First-principles data

Task: estimate the DFT-HSE06 result for K2SeO3 (P-3).
Answer: theoretical bandgap energy 5.73 eV

Task: estimate the DFT-r2SCAN result for the (011) surface of Cd2SiO4 (Pnma).
Answer: surface formation energy 0.71 J/m^2

Task: estimate the DFT-r2SCAN result for Th2Ir5B4 (Fmmm).
Answer: net magnetization 0.00 μB per atom

Q: What does DFT-r2SCAN give for La5AgTe4 (C2/m)?
A: The net magnetization is 0.00 μB per atom.